formula	symmetry	system	theory	result
MnTiF6	#225	O-on-F substitution (OF), sublattice concentration 1/24	HSE06	lattice constant a 7.907 Å; mean distance from the doped site to its 2 nearest neighbours 1.772 Å; change in volume per atom -1.750 %
La2Ni3Ga2	#11	In-on-Ga substitution (InGa), sublattice concentration 1/8	r2SCAN+SOC	density of states within about 0.4 eV of the Fermi level 0.661 states/eV per atom
AsP3	#160	-	r2SCAN+D3(BJ)	density of states within about 0.4 eV of the Fermi level 0.158 states/eV per atom
Hf2Nb2In	I4/mmm	Mg substituting for In, 1 in 5	r2SCAN	substitution energy 0.71 eV
Sc3Ni8In	P3m1	Lu substituting for Sc (next to 1 In, 12 Ni and 3 Sc), 16.7% Lu	r2SCAN+rVV10	density of states within about 0.4 eV of the Fermi level 0.795 states/eV per atom
La2IrIn8	#65	Hf-on-La substitution (HfLa), sublattice concentration 1/6	HSEsol	density of states within about 0.4 eV of the Fermi level 0.326 states/eV per atom
FeRhPd	#129	-	PBEsol	lowest optical phonon at the zone centre (negative if imaginary) 87.23 cm⁻¹
Hf3Te2	#139	B-on-Te substitution (BTe), doped with 25% boron	optPBE-vdW	density of states within about 0.4 eV of the Fermi level 0.584 states/eV per atom